DFT results

Within r²SCAN+D3(BJ), a 2D form of Mo2S3Te (space group No. 8) (1L nanosheet) (remark: doubtful) is found to have a directionally averaged hole effective mass (harmonic mean) of 1.239 m₀.
VNb2CN2 (space group No. 139) was studied in r²SCAN, where its lattice constant a equals 3.061 angstrom and its c lattice constant equals 13.33 angstrom.
Zr substituting for Y in YAuGe (space group Cmc21) (1 in 8) was studied in r²SCAN, where its energy of substitution equals 1.56 eV.
Within PET-MAD-S 1.6 (machine-learned potential), HgZn3Cd2Mg2Te8 (space group No. 8) is found to have a V/N of 32.2 Å^3/atom.